Substitutional Zr in bcc Ta (substitution level 1/32) was studied in GGA-PBEsol, where its density of states N(E) averaged over approximately EF ± 0.4 eV equals 1.279 states/eV per atom.
MoReS4 (Pmma) was studied in LDA, where its density of states N(E) averaged over approximately EF ± 0.4 eV equals 0.408 states/eV per atom.